Simulation summary

Al2C3N6 (R-3c)
functional: MS-PBEl
average electron effective mass: 0.93 m0

Rb3AuCl2 (#139)
functional: DFT (PBEsol)
average electron effective mass: 0.46 m0

NiNbVO6 (#1)
functional: DFT (PBEsol)
remark: doubtful
average electron effective mass: 7.00 m0

KLiO (P4/nmm)
functional: HSE06 hybrid DFT
average electron effective mass: 0.52 m0